Relaxed structures from a DFT study of these cases:
- an O vacancy with added H near the interface of amorphous Al2O3 on amorphous SiO2
- an O vacancy near the interface of amorphous Al2O3 on amorphous SiO2

They can include metastable forms and reference structures, such as a clean host or a free molecule. Learned potentials proposed many of the starting structures, and made any amorphous part.

A periodic cell (Al52HO147Si35, charge +3), relaxed in r2SCAN:
235
Lattice="11 0 0 0 11 0 0 0 24.3453" pbc="T T T"
Al 2.411 8.366 0.037
Al 5.351 1.008 0.118
Al 2.499 2.915 0.141
O 2.877 6.348 0.19
Si 7.109 7.396 0.235
O 4.206 8.705 0.347
O 1.052 1.946 0.364
Si 8.881 5.133 0.395
O 4.072 2.168 0.504
Al 5.986 4.796 0.573
O 2.374 10.264 0.587
Al 0.892 0.205 0.734
Al 10.527 2.795 0.827
O 7.642 4.333 1.143
O 9.437 1.532 1.166
O 6.054 6.523 1.174
Al 9.826 7.759 1.203
O 8.07 8.285 1.244
O 9.556 6.024 1.614
Al 3.836 10.006 1.598
O 5.122 0.209 1.73
O 1.864 7.972 1.692
O 2.625 3.684 1.798
Al 2.383 6.292 1.932
O 5.426 4.096 2.079
Al 4.165 2.928 2.186
O 10.905 3.515 2.405
Al 8.491 1.235 2.546
O 0.612 10.867 2.483
O 10.498 8.536 2.565
Al 7.388 9.072 2.821
Al 1.253 9.19 2.838
O 7.475 10.816 2.76
O 1.17 5.502 2.944
Al 5.427 6.761 2.908
Al 7.102 4.091 2.981
Al 10.324 5.14 2.956
O 5.775 8.451 2.953
O 7.09 2.261 3.101
Al 5.92 0.856 3.246
Al 1.512 3.654 3.228
O 3.685 6.391 3.19
O 3.053 9.887 3.167
O 4.41 1.999 3.663
O 8.741 4.397 3.682
Al 0.306 0.85 3.911
O 1.647 1.975 3.939
O 6.355 5.594 3.949
O 9.575 1.308 3.951
O 8.363 8.365 4.088
O 10.135 6.273 4.289
Al 10.178 8.018 4.296
O 2.744 4.043 4.506
O 0.959 8.554 4.475
Al 3.857 10.295 4.665
O 5.543 10.831 4.66
Al 3.063 5.731 4.79
Al 3.17 2.332 5.045
Al 9.105 5.195 5.316
Al 9.358 2.293 5.398
O 10.838 3.239 5.381
O 0.234 10.859 5.438
O 3.006 0.538 5.639
O 3.552 8.801 5.587
Al 6.206 5.936 5.776
Al 7.879 8.212 5.819
O 4.393 5.721 5.897
Al 1.869 8.312 5.912
O 8.01 6.375 6.046
O 1.937 6.567 6.014
O 8.446 3.644 6.108
O 7.957 10.031 6.098
Al 6.51 0.056 6.181
O 6.107 7.731 6.151
O 9.84 8.356 6.154
Al 9.691 10.348 6.42
O 6.615 1.705 6.533
Al 1.582 0.087 6.559
O 9.48 1.165 6.738
O 10.32 5.475 6.667
Al 4.744 8.557 6.846
O 3.51 2.971 6.871
Al 10.825 3.854 7
O 6.11 4.601 7.049
Al 7.135 3.183 7.181
O 5.572 10.057 7.221
O 1.667 9.459 7.329
Al 4.336 4.596 7.4
Al 9.732 6.875 7.588
O 1.171 1.347 7.695
O 1.386 4.179 7.653
Al 1.65 5.906 7.658
Al 2.253 2.722 8.171
O 10.021 10.383 8.213
Al 10.427 1.208 8.337
O 3.284 5.846 8.323
O 10.125 3.014 8.42
O 0.387 6.963 8.438
O 8.531 8.048 8.358
O 4.013 8.765 8.471
O 8.864 5.684 8.798
O 7.465 3.302 8.96
Al 2.432 9.322 8.984
Al 5.638 9.721 8.966
Al 8.735 9.618 9.11
O 4.516 4.008 9.218
O 7.259 10.489 9.305
Al 9.068 4.033 9.397
Al 7.615 6.824 9.388
O 6.155 8.073 9.624
O 4.998 0.221 9.716
O 1.937 2.665 9.919
Al 6.11 3.936 9.931
O 2.4 10.761 9.985
Al 3.432 5.215 10.084
O 10.813 0.853 10.186
O 1.593 5.353 10.248
Al 0.682 6.86 10.199
O 2.024 8.057 10.218
O 6.473 5.636 10.259
Al 6.601 0.78 10.507
Al 1.594 1.161 10.819
O 8.295 1.171 10.913
O 9.356 9.715 10.884
O 9.818 4.164 10.962
O 4.137 6.637 11.047
O 8.054 7.418 10.991
O 6.053 2.591 11.129
Al 4.029 10.774 11.12
Si 9.621 0.371 11.228
Al 5.939 7.157 11.21
Al 1.382 3.89 11.347
O 10.592 7.466 11.364
Si 3.064 7.815 11.517
O 3.209 4.115 11.71
Si 9.237 8.197 11.736
O 3.91 9.132 11.669
O 5.791 0.023 11.944
O 3.025 0.848 12.103
O 0.874 2.282 12.168
O 7.618 4.163 12.422
Si 9.238 4.381 12.481
O 10.146 0.52 12.734
Si 6.472 3.082 12.68
O 0.818 4.901 12.701
O 2.132 7.273 12.695
O 6.192 7.801 12.805
H 9.418 5.702 13.063
O 8.761 8.473 13.236
Si 10.737 1.942 13.331
O 5.258 3.934 13.322
Si 3.646 4.005 13.298
O 9.698 3.141 13.402
Si 6.099 0.318 13.516
O 6.853 1.769 13.546
Si 1.618 5.979 13.58
Si 3.221 1.054 13.736
Si 7.209 8.502 13.837
O 3.084 2.642 13.987
O 3.002 5.258 14.101
O 6.93 10.096 14.113
O 4.655 0.494 14.207
O 2.13 0.159 14.498
O 0.636 6.545 14.711
O 0.141 1.69 14.853
O 7.178 7.786 15.274
Si 1.06 0.614 15.63
Si 10.969 6.573 16.174
O 0.23 10.375 16.19
O 9.792 5.469 16.388
O 10.295 8.017 16.476
O 1.83 1.328 16.827
Si 6.914 7.877 16.863
O 1.153 6.305 17.225
O 5.421 7.351 17.203
Si 10.679 9.348 17.304
O 7.125 9.443 17.334
O 8.169 1.198 17.615
O 1.726 3.773 17.64
O 7.799 6.732 17.588
Si 8.854 5.521 17.721
O 8.208 4.021 17.92
O 3.221 8.347 17.919
Si 1.88 2.256 18.124
O 9.462 9.997 18.126
Si 7.983 10.612 18.116
Si 1.893 5.272 18.201
O 3.452 5.716 18.205
Si 4.247 7.134 18.267
O 0.724 8.964 18.459
Si 8.017 2.542 18.576
O 3.304 2.03 18.865
O 9.777 6.035 18.959
Si 2.219 9.008 18.997
O 0.746 1.78 19.213
O 6.529 2.311 19.222
O 2.618 10.532 19.247
O 7.297 10.8 19.586
O 1.175 5.289 19.669
O 9.053 2.47 19.85
O 4.739 7.262 19.824
Si 3.33 0.802 19.921
Si 6.326 0.978 20.148
O 4.833 0.412 20.23
Si 10.727 5.758 20.239
O 2.359 8.124 20.348
Si 0.803 1.408 20.802
Si 3.694 7.516 21.044
O 9.813 4.717 21.072
O 2.38 1.223 21.194
Si 9.588 3.156 21.225
O 10.954 0.111 21.252
O -0.001 6.881 21.337
O 0.052 2.576 21.634
O 6.603 1.415 21.658
O 3.374 6.198 21.912
O 4.307 8.63 22.04
O 9.903 8.997 22.111
O 8.534 2.897 22.426
Si 10.088 10.546 22.512
Si 0.005 7.888 22.579
O 8.667 0.28 22.697
Si 7.7 1.561 22.819
O 1.505 8.379 22.927
O 2.459 4.082 23.258
Si 3.423 5.362 23.288
Si 5.067 9.151 23.332
O 5.155 10.724 23.357
O 6.473 8.354 23.491
O 4.944 4.888 23.596
O 7.986 6.208 23.868
O 10.811 10.545 23.942
O 10.454 7.376 24.011
O 6.881 1.758 24.194
O 9.998 4.153 24.207

A periodic cell (Al52HO147Si35, net moment 1 μB), relaxed in r2SCAN:
235
Lattice="11 0 0 0 11 0 0 0 24.3453" pbc="T T T"
Al 2.401 8.399 0.03
Al 5.365 0.999 0.121
Al 2.52 2.921 0.139
O 2.889 6.342 0.181
Si 7.137 7.397 0.228
O 4.208 8.693 0.325
O 1.073 1.957 0.36
Si 8.911 5.134 0.399
O 4.094 2.17 0.497
Al 6.011 4.796 0.578
O 2.402 10.276 0.589
Al 0.909 0.216 0.735
Al 10.539 2.799 0.839
O 9.449 1.533 1.141
O 7.666 4.332 1.135
O 6.084 6.525 1.165
Al 9.855 7.748 1.202
O 8.099 8.294 1.223
O 9.561 6.022 1.631
Al 3.862 9.982 1.609
O 5.138 0.195 1.725
O 1.878 7.986 1.684
O 2.657 3.705 1.774
Al 2.395 6.301 1.923
O 5.449 4.103 2.079
Al 4.186 2.935 2.185
O 10.93 3.521 2.405
Al 8.511 1.248 2.525
O 0.624 10.874 2.479
O 10.511 8.539 2.562
O 7.494 10.825 2.744
Al 7.405 9.085 2.8
Al 1.258 9.198 2.844
O 1.2 5.518 2.947
Al 5.448 6.776 2.902
O 5.78 8.476 2.889
Al 7.132 4.095 2.996
Al 10.336 5.134 2.979
O 7.098 2.26 3.079
Al 5.936 0.858 3.243
Al 1.536 3.669 3.205
O 3.708 6.41 3.167
O 3.063 9.884 3.17
O 4.432 1.995 3.652
O 8.76 4.358 3.702
Al 0.326 0.882 3.904
O 9.591 1.326 3.933
O 1.685 1.984 3.896
O 6.374 5.615 3.94
O 8.362 8.366 4.066
O 10.145 6.277 4.292
Al 10.184 8.01 4.294
O 2.781 4.051 4.475
O 0.962 8.564 4.474
Al 3.857 10.304 4.673
O 5.55 10.826 4.654
Al 3.063 5.746 4.763
Al 3.176 2.342 5.028
Al 9.119 5.207 5.314
Al 9.364 2.326 5.374
O 10.863 3.224 5.401
O 0.243 10.885 5.43
O 3.012 0.556 5.637
O 3.551 8.811 5.591
Al 6.209 5.948 5.768
Al 7.88 8.225 5.795
O 4.391 5.739 5.883
Al 1.869 8.316 5.915
O 1.925 6.563 5.984
O 8.452 3.662 6.136
O 8.02 6.389 6.056
O 6.105 7.749 6.096
O 9.83 8.373 6.142
O 7.956 10.043 6.085
Al 6.505 0.059 6.187
Al 9.69 10.368 6.397
O 6.582 1.711 6.532
Al 1.585 0.103 6.562
O 9.464 1.181 6.717
O 10.336 5.485 6.68
O 3.494 2.995 6.861
Al 4.742 8.543 6.854
Al 10.806 3.853 7.005
O 6.098 4.612 7.046
Al 7.119 3.187 7.17
O 5.586 10.04 7.228
O 1.647 9.469 7.326
Al 4.319 4.616 7.381
Al 1.608 5.912 7.622
Al 9.702 6.865 7.589
O 1.157 1.354 7.709
O 1.362 4.181 7.683
Al 2.248 2.729 8.171
O 10.009 10.399 8.199
Al 10.401 1.219 8.317
O 3.248 5.855 8.306
O 10.105 3.018 8.438
O 8.538 8.055 8.376
O 0.364 6.962 8.453
O 4.002 8.774 8.476
O 8.822 5.683 8.789
O 7.436 3.291 8.962
Al 2.424 9.322 8.969
Al 5.642 9.694 8.975
Al 8.726 9.633 9.095
O 4.493 4.025 9.218
O 7.259 10.517 9.297
Al 9.032 4.041 9.39
Al 7.596 6.842 9.402
O 6.172 8.076 9.648
O 4.991 0.207 9.724
O 1.928 2.666 9.932
Al 6.087 3.943 9.928
O 2.386 10.75 10.005
Al 3.423 5.25 10.057
O 10.789 0.853 10.192
Al 0.675 6.866 10.202
O 2.021 8.062 10.232
O 1.596 5.362 10.283
O 6.46 5.624 10.29
Al 6.593 0.776 10.499
Al 1.57 1.154 10.807
O 9.341 9.703 10.882
O 8.272 1.16 10.972
O 9.741 4.171 10.974
O 8.085 7.349 11.026
O 4.127 6.647 11.055
Al 4.006 10.763 11.113
Si 9.605 0.355 11.233
O 6.048 2.612 11.153
Al 5.94 7.162 11.204
Al 1.407 3.887 11.356
O 10.627 7.482 11.408
Si 3.053 7.819 11.53
O 3.217 4.105 11.735
Si 9.241 8.175 11.735
O 3.88 9.142 11.729
O 5.778 0.027 11.95
O 3.025 0.854 12.109
O 0.868 2.275 12.17
O 7.59 4.186 12.521
Si 9.211 4.382 12.501
O 10.148 0.503 12.74
Si 6.455 3.084 12.706
O 0.819 4.873 12.719
O 2.141 7.259 12.72
O 6.184 7.799 12.812
H 9.433 5.686 13.102
O 8.76 8.484 13.235
Si 10.728 1.933 13.321
Si 3.629 3.991 13.322
O 9.685 3.125 13.402
O 5.237 3.905 13.383
Si 6.088 0.314 13.516
O 6.839 1.764 13.568
Si 1.611 5.961 13.582
Si 3.213 1.044 13.736
Si 7.209 8.498 13.83
O 3.058 2.627 14.012
O 2.99 5.243 14.132
O 6.916 10.091 14.122
O 4.645 0.488 14.22
O 2.124 0.143 14.504
O 0.631 6.535 14.717
O 0.132 1.682 14.849
O 7.19 7.782 15.272
Si 1.053 0.612 15.628
Si 10.973 6.567 16.18
O 0.222 10.38 16.203
O 9.8 5.462 16.401
O 10.304 8.014 16.476
O 1.825 1.338 16.816
Si 6.92 7.864 16.861
O 1.161 6.302 17.227
O 5.427 7.332 17.188
Si 10.682 9.341 17.314
O 7.128 9.434 17.329
O 8.192 1.189 17.619
O 1.734 3.774 17.642
O 7.806 6.722 17.587
Si 8.868 5.522 17.742
O 8.23 4.014 17.937
O 3.241 8.363 17.905
Si 1.879 2.254 18.124
O 9.465 9.979 18.139
Si 7.988 10.602 18.117
Si 1.894 5.273 18.213
O 3.451 5.721 18.209
Si 4.253 7.141 18.255
O 0.739 8.957 18.453
Si 8.035 2.53 18.594
O 3.311 2.025 18.847
O 9.799 6.054 18.96
Si 2.236 9.004 18.991
O 0.753 1.771 19.208
O 6.539 2.304 19.215
O 2.623 10.531 19.244
O 7.292 10.789 19.577
O 1.171 5.274 19.674
O 4.758 7.262 19.809
Si 3.336 0.802 19.915
O 9.067 2.446 19.862
O 4.84 0.422 20.218
Si 6.339 0.981 20.156
Si 10.722 5.75 20.259
O 2.38 8.111 20.331
Si 0.804 1.402 20.806
Si 3.713 7.515 21.037
O 9.793 4.709 21.064
O 10.985 0.089 21.235
O 2.392 1.237 21.182
Si 9.597 3.147 21.241
O 0.018 6.866 21.351
O 0.073 2.584 21.622
O 6.627 1.385 21.662
O 3.413 6.194 21.902
O 4.344 8.636 22.01
O 9.919 8.981 22.125
O 8.552 2.885 22.441
Si 10.123 10.527 22.51
Si 0.027 7.885 22.594
O 8.701 0.27 22.684
Si 7.726 1.543 22.821
O 1.538 8.371 22.902
O 2.503 4.072 23.235
Si 3.449 5.365 23.29
Si 5.078 9.146 23.325
O 5.159 10.718 23.352
O 6.485 8.347 23.482
O 4.976 4.901 23.591
O 8.019 6.211 23.861
O 10.867 10.546 23.922
O 10.511 7.351 24.031
O 6.895 1.735 24.189
O 10.035 4.166 24.213

A periodic cell (Al52HO147Si35, net moment 1 μB), relaxed in r2SCAN:
235
Lattice="11 0 0 0 11 0 0 0 24.3453" pbc="T T T"
Al 2.443 8.431 0.064
Al 5.357 0.951 0.17
Al 2.548 2.913 0.153
O 2.909 6.276 0.195
Si 7.183 7.379 0.201
O 4.265 8.596 0.31
O 1.118 1.933 0.411
Si 8.957 5.119 0.411
O 4.099 2.14 0.539
Al 6.047 4.778 0.565
O 2.542 10.225 0.683
Al 1.059 0.181 0.787
Al 10.572 2.778 0.863
O 7.7 4.321 1.13
O 9.44 1.555 1.169
O 6.135 6.511 1.152
Al 9.889 7.741 1.231
O 8.129 8.299 1.198
O 9.59 6.015 1.648
O 1.911 7.95 1.694
Al 4.07 9.778 1.741
O 5.177 0.161 1.771
O 2.675 3.734 1.774
Al 2.415 6.26 1.916
O 5.476 4.086 2.061
Al 4.199 2.945 2.199
O 10.962 3.542 2.41
O 0.706 10.843 2.517
Al 8.528 1.27 2.566
O 10.562 8.524 2.586
O 5.718 8.55 2.708
Al 7.405 9.107 2.748
O 7.524 10.838 2.778
Al 5.457 6.8 2.87
Al 1.329 9.16 2.881
Al 7.154 4.104 2.99
Al 10.346 5.133 3.014
O 1.237 5.533 3.014
O 7.11 2.267 3.127
Al 1.555 3.675 3.217
O 3.727 6.432 3.153
O 3.131 9.777 3.24
Al 5.944 0.858 3.284
O 4.45 1.992 3.654
O 8.777 4.37 3.697
Al 0.361 0.852 3.922
O 9.642 1.345 3.949
O 1.691 1.989 3.907
O 6.387 5.634 3.885
O 8.366 8.351 3.991
O 10.159 6.268 4.33
Al 10.21 7.998 4.307
O 2.825 4.06 4.438
O 0.991 8.545 4.517
Al 3.019 5.771 4.738
O 5.558 10.794 4.676
Al 3.882 10.231 4.758
Al 3.187 2.324 5.005
Al 9.111 5.193 5.348
Al 9.426 2.351 5.395
O 10.894 3.295 5.411
O 0.268 10.886 5.458
O 3.016 0.52 5.631
Al 6.204 5.978 5.717
Al 7.87 8.225 5.702
O 3.559 8.769 5.704
O 4.375 5.797 5.83
O 6.077 7.813 5.766
O 7.989 6.403 6.025
Al 1.869 8.319 5.984
O 7.992 10.039 6.035
O 8.39 3.623 6.069
O 1.939 6.566 6.072
O 9.819 8.361 6.141
Al 6.509 10.977 6.219
Al 9.701 10.388 6.432
Al 1.601 0.141 6.599
O 6.533 1.62 6.592
O 9.504 1.207 6.724
O 3.509 2.97 6.708
O 10.284 5.468 6.726
O 6.052 4.534 6.889
Al 4.813 8.371 6.908
Al 10.949 3.905 7.023
Al 7.069 3.135 7.098
Al 4.313 4.586 7.242
O 5.651 9.895 7.25
O 1.647 9.502 7.367
Al 9.73 6.887 7.623
O 1.254 1.436 7.724
O 1.507 4.222 7.699
Al 1.782 5.941 7.758
O 10.073 10.454 8.202
Al 10.479 1.28 8.325
Al 2.489 2.808 8.251
O 3.473 5.903 8.311
O 10.101 3.082 8.378
O 0.429 6.959 8.435
O 8.67 8.111 8.512
O 3.989 8.773 8.541
O 8.695 5.705 8.727
O 7.295 3.304 8.917
O 4.216 3.676 8.995
Al 2.416 9.375 9.007
Al 5.652 9.669 9.008
Al 7.435 6.962 9.158
Al 8.844 9.698 9.218
Al 8.918 4.055 9.257
O 7.284 10.499 9.278
O 5.004 0.204 9.707
Al 5.799 3.698 9.827
O 6.171 8.133 9.863
O 1.91 2.713 9.951
O 2.395 10.841 9.988
Al 3.678 5.361 10.095
O 10.797 0.998 10.193
O 1.743 5.433 10.19
Al 0.692 6.858 10.184
O 1.861 8.21 10.318
O 5.584 5.339 10.396
Al 6.637 0.707 10.49
Al 1.547 1.222 10.813
O 9.64 4.129 10.851
O 9.404 9.857 10.865
O 8.26 1.272 10.952
O 7.741 6.693 11.025
O 5.934 2.508 11.148
Al 3.991 10.828 11.104
Si 9.594 0.414 11.211
O 3.947 6.86 11.156
Al 5.798 7.019 11.245
O 10.361 7.182 11.209
Al 1.512 3.948 11.278
Si 2.886 7.988 11.641
O 3.277 4.138 11.735
Si 8.978 7.129 11.935
O 3.661 9.322 11.903
O 5.785 10.954 11.918
O 3.051 0.968 12.089
O 0.906 2.371 12.194
Si 9.122 4.257 12.341
O 7.533 4.116 12.466
O 0.782 4.97 12.56
O 10.12 0.65 12.731
Si 6.38 3.017 12.672
H 9.284 5.722 12.845
O 1.951 7.376 12.797
O 6.013 7.693 12.854
O 8.592 8.047 13.178
Si 10.76 2.022 13.319
Si 3.628 4.009 13.331
O 9.74 3.268 13.419
O 5.238 3.89 13.411
Si 6.089 0.238 13.479
O 6.816 1.709 13.532
Si 1.534 5.98 13.55
Si 3.225 1.066 13.722
Si 7.086 8.369 13.823
O 3.084 2.647 14.049
O 6.944 9.996 14.037
O 2.923 5.266 14.085
O 4.646 0.445 14.186
O 2.108 0.186 14.477
O 0.5 6.402 14.708
O 0.141 1.76 14.856
O 7.097 7.744 15.303
Si 1.037 0.643 15.606
O 0.193 10.398 16.147
Si 10.913 6.54 16.195
O 9.716 5.473 16.456
O 10.305 8.02 16.453
O 1.804 1.311 16.834
Si 6.857 7.875 16.892
O 1.115 6.274 17.224
O 5.371 7.325 17.207
Si 10.666 9.365 17.274
O 7.07 9.456 17.318
O 8.143 1.218 17.643
O 7.76 6.766 17.649
O 1.703 3.75 17.66
Si 8.806 5.551 17.81
O 3.186 8.351 17.913
O 8.166 4.045 18.013
Si 1.864 2.23 18.14
O 9.428 9.996 18.074
Si 7.95 10.616 18.103
Si 1.847 5.253 18.223
O 3.401 5.709 18.219
Si 4.197 7.131 18.269
O 0.711 9.013 18.438
Si 8.002 2.544 18.645
O 3.302 2.007 18.855
O 9.755 6.088 19.012
Si 2.2 9.011 19.005
O 0.746 1.749 19.233
O 6.525 2.301 19.297
O 2.63 10.521 19.288
O 7.274 10.769 19.575
O 1.121 5.262 19.681
O 4.713 7.253 19.814
Si 3.334 0.803 19.945
O 9.063 2.45 19.889
Si 6.345 0.952 20.205
O 4.833 0.431 20.275
Si 10.691 5.756 20.297
O 2.34 8.105 20.341
Si 0.804 1.413 20.838
Si 3.68 7.514 21.05
O 9.758 4.716 21.099
O 2.393 1.256 21.207
O 0 0.102 21.297
Si 9.582 3.149 21.274
O 0.024 6.86 21.391
O 0.069 2.604 21.638
O 6.689 1.284 21.711
O 3.406 6.189 21.916
O 4.347 8.638 21.997
O 9.965 8.99 22.198
O 8.545 2.87 22.477
Si 0.069 7.877 22.636
Si 10.184 10.531 22.597
O 8.768 0.269 22.824
Si 7.75 1.514 22.891
O 1.585 8.358 22.932
O 2.551 4.027 23.218
Si 3.474 5.337 23.291
Si 5.107 9.103 23.316
O 6.521 8.305 23.439
O 5.195 10.672 23.39
O 5.013 4.89 23.576
O 8.078 6.195 23.857
O 10.985 10.537 23.982
O 10.563 7.334 24.07
O 6.877 1.722 24.229
O 10.081 4.149 24.227

A periodic cell (Al52HO147Si35, net moment 1 μB), relaxed in r2SCAN:
235
Lattice="11 0 0 0 11 0 0 0 24.3453" pbc="T T T"
Al 2.397 8.395 0.04
Al 5.358 0.984 0.135
Al 2.511 2.903 0.141
O 2.881 6.329 0.192
Si 7.137 7.404 0.243
O 4.205 8.679 0.348
O 1.061 1.94 0.368
Si 8.908 5.138 0.408
O 4.084 2.152 0.511
Al 6.006 4.804 0.58
O 2.407 10.276 0.596
Al 0.906 0.199 0.752
Al 10.528 2.794 0.841
O 7.658 4.335 1.134
O 9.445 1.526 1.166
O 6.078 6.532 1.173
Al 9.859 7.749 1.23
O 8.1 8.299 1.244
O 9.555 6.024 1.643
Al 3.858 9.976 1.618
O 5.145 0.176 1.741
O 1.872 7.983 1.69
O 2.644 3.699 1.767
Al 2.39 6.299 1.93
O 5.442 4.101 2.075
Al 4.176 2.942 2.183
O 10.926 3.529 2.395
O 0.635 10.845 2.498
Al 8.512 1.257 2.557
O 10.523 8.517 2.603
Al 7.413 9.084 2.825
O 7.502 10.826 2.779
Al 5.439 6.767 2.911
O 5.795 8.462 2.93
Al 1.266 9.17 2.879
Al 7.135 4.1 2.997
Al 10.324 5.132 2.993
O 1.192 5.526 2.951
O 7.091 2.261 3.097
Al 1.521 3.674 3.199
O 3.693 6.424 3.178
O 3.077 9.846 3.185
Al 5.933 0.85 3.264
O 4.426 1.982 3.633
O 8.763 4.369 3.684
Al 0.331 0.859 3.909
O 1.664 1.985 3.895
O 6.373 5.607 3.926
O 9.613 1.349 3.952
O 8.382 8.371 4.082
O 10.168 6.255 4.327
Al 10.197 7.982 4.334
O 2.773 4.059 4.433
O 0.986 8.532 4.519
Al 3.87 10.264 4.691
O 5.554 10.813 4.682
Al 3.036 5.746 4.779
Al 3.168 2.328 4.992
Al 9.13 5.181 5.346
Al 9.411 2.379 5.384
O 10.869 3.342 5.381
O 0.259 10.883 5.441
O 3.005 0.521 5.599
O 3.568 8.789 5.635
O 4.412 5.7 5.821
Al 6.225 5.935 5.762
Al 7.888 8.209 5.799
O 8.005 6.383 6.011
Al 1.877 8.312 5.979
O 8.367 3.639 6.051
O 1.999 6.571 6.123
O 6.105 7.729 6.15
O 7.978 10.037 6.098
Al 6.505 0.02 6.229
O 9.836 8.342 6.176
Al 9.699 10.427 6.416
Al 1.601 0.141 6.58
O 6.545 1.662 6.597
O 9.504 1.235 6.71
O 3.539 2.951 6.687
O 10.284 5.472 6.737
Al 4.741 8.517 6.912
Al 10.997 3.929 7.003
O 6.105 4.591 7.027
Al 7.106 3.157 7.148
Al 4.344 4.545 7.271
O 5.621 9.985 7.285
O 1.703 9.511 7.352
Al 9.803 6.911 7.614
O 1.274 1.453 7.687
O 1.562 4.231 7.666
Al 1.848 5.943 7.853
Al 2.522 2.801 8.245
O 10.131 10.481 8.155
Al 10.513 1.311 8.312
O 10.136 3.105 8.342
O 3.555 5.875 8.341
O 0.469 6.989 8.423
O 8.748 8.119 8.516
O 4.017 8.739 8.549
O 8.727 5.704 8.792
O 7.362 3.283 8.953
O 4.255 3.61 8.981
Al 2.446 9.395 9.013
Al 5.732 9.599 9.033
Al 8.941 9.718 9.196
Al 8.984 4.036 9.309
O 7.338 10.416 9.337
Al 7.816 7.013 9.531
O 6.268 7.929 9.707
O 5.066 0.098 9.756
Al 5.835 3.654 9.838
O 1.905 2.734 9.927
O 2.43 10.873 9.964
Al 3.713 5.343 10.139
O 1.728 5.468 10.139
O 10.819 1.037 10.16
Al 0.667 6.909 10.202
O 1.895 8.223 10.291
O 5.609 5.286 10.427
Al 6.672 0.64 10.565
Al 1.565 1.246 10.808
O 9.563 9.843 10.792
O 9.764 4.055 10.862
O 8.296 1.186 11.02
O 5.927 2.423 11.123
O 3.991 6.874 11.139
O 10.255 7.259 11.075
Al 4.013 10.834 11.136
Si 9.672 0.378 11.208
Al 1.462 3.97 11.245
O 7.802 6.723 11.273
Al 5.864 6.965 11.281
Si 2.912 7.989 11.621
O 3.265 4.173 11.675
O 3.652 9.335 11.906
O 5.783 10.945 11.999
O 3.062 1.002 12.068
O 0.918 2.374 12.188
Si 9.109 7.253 12.233
O 7.55 4.051 12.29
Si 9.165 4.202 12.357
Si 6.4 3.003 12.625
O 0.815 4.972 12.568
O 10.283 0.522 12.702
O 1.93 7.386 12.738
O 5.945 7.784 12.844
H 9.376 5.564 12.96
O 8.459 8.529 13.04
Si 10.782 1.947 13.307
O 5.245 3.894 13.332
Si 3.639 4.053 13.273
O 9.632 3.044 13.359
Si 1.563 6 13.534
Si 6.035 0.307 13.558
O 6.818 1.742 13.554
Si 3.182 1.147 13.704
Si 7.014 8.496 13.811
O 3.027 2.73 14.001
O 2.993 5.337 14.025
O 4.596 0.592 14.224
O 6.753 10.064 14.245
O 2.088 0.221 14.437
O 0.59 6.417 14.734
O 0.13 1.748 14.865
O 7.105 7.74 15.248
Si 1.038 0.638 15.601
Si 10.947 6.534 16.194
O 0.224 10.378 16.151
O 9.768 5.444 16.436
O 10.311 8.003 16.446
O 1.822 1.311 16.819
Si 6.874 7.851 16.839
O 5.39 7.309 17.203
O 1.132 6.288 17.252
Si 10.674 9.346 17.267
O 7.09 9.422 17.31
O 8.148 1.192 17.61
O 7.778 6.729 17.581
O 1.719 3.753 17.654
Si 8.828 5.526 17.766
O 3.208 8.348 17.914
O 8.188 4.019 17.972
Si 1.871 2.23 18.124
O 9.442 9.986 18.07
Si 7.957 10.592 18.083
Si 1.861 5.252 18.231
O 3.417 5.708 18.244
Si 4.22 7.129 18.27
O 0.713 8.981 18.433
Si 8.006 2.522 18.601
O 3.303 2.005 18.85
O 9.755 6.072 18.987
Si 2.203 8.999 18.992
O 0.748 1.743 19.212
O 6.519 2.289 19.242
O 2.608 10.516 19.269
O 7.28 10.767 19.558
O 1.122 5.242 19.685
O 4.724 7.264 19.824
Si 3.328 0.789 19.924
O 9.053 2.421 19.86
O 4.829 0.4 20.231
Si 6.332 0.949 20.16
Si 10.682 5.736 20.274
O 2.34 8.103 20.337
Si 0.801 1.399 20.815
Si 3.674 7.511 21.046
O 9.739 4.695 21.067
O 2.388 1.238 21.193
Si 9.578 3.128 21.236
O 10.986 0.092 21.276
O 0.003 6.826 21.388
O 0.066 2.593 21.61
O 6.632 1.328 21.671
O 3.383 6.185 21.91
O 4.315 8.618 22.035
O 9.925 8.966 22.13
O 8.55 2.848 22.448
Si 10.123 10.507 22.537
Si 0.024 7.867 22.61
O 8.698 0.236 22.728
Si 7.721 1.51 22.833
O 1.535 8.355 22.913
O 2.499 4.057 23.241
Si 3.436 5.355 23.295
Si 5.063 9.134 23.338
O 5.132 10.707 23.369
O 6.48 8.353 23.499
O 4.967 4.901 23.596
O 8.017 6.22 23.875
O 10.858 10.508 23.957
O 10.509 7.355 24.056
O 6.887 1.718 24.198
O 10.022 4.163 24.216
